| formula | space group | functional | mass that the first step gives off as I [%] |
|---|---|---|---|
| CsCa3I6 | P-1 | r2SCAN+rVV10 | 37.5 |
| CsSnI3 | Pnma | r2SCAN+rVV10 | 30.1 |